DFT results

r²SCAN+rVV10 on rescaled rev-vdW-DF2 geometries predicts that Ni in place of one Si atom 0.6 Å below the Ni-terminated δ-Ni2Si(100) surface (axes b < a < c) (remark: the same calculation in rev-vdW-DF2 missed its lab check on pure metals; the clean slab may be magnetic) has a substitutional defect formation energy E_f (μ_Ni from ferromagnetic bulk Ni, μ_Si from bulk Si) of 2.34 eV. r²SCAN+rVV10 on rescaled rev-vdW-DF2 geometries gives substitutional N at the Ta site 0.8 Å below the Si-terminated TaSi2(10-12) surface (N relaxes off the site) (remark: the same calculation in rev-vdW-DF2 missed its lab check on pure metals; a host atom moved far off its site; metastable, as a structure with a displaced host atom lies lower) a formation energy of substitutional N at the Ta site relative to NH3(g) − 3/2 H2(g) and Ta(s) of 3.23 eV and a segregation energy E_seg with respect to the same type of site at a depth of 4.2 Å (negative if this site is favoured) of -2.05 eV. rev-vdW-DF2 gives a single Ni_Si defect 3.1 Å beneath the Si-terminated (111) surface of C54-TiSi2 (axes a < b < c) (remark: this method missed its lab check on pure metals; the clean surface is partly reconstructed; run without spin, though it may be magnetic) a substitutional defect formation energy E_f (μ_Ni from ferromagnetic bulk Ni, μ_Si from bulk Si) of 0.44 eV and a segregation energy E_seg with respect to the same type of site at a depth of 4.4 Å (negative if this site is favoured) of -0.24 eV. RPBE on rescaled rev-vdW-DF2 geometries predicts that N replacing one Rh atom at a depth of 3.3 Å in Si-terminated RhSi(011) (MnP structure) (axes b < a < c, N relaxes off the site) (remark: the same calculation in rev-vdW-DF2 missed its lab check on pure metals) has a formation energy of substitutional N at the Rh site relative to NH3(g) − 3/2 H2(g) and Rh(s) of 3.74 eV.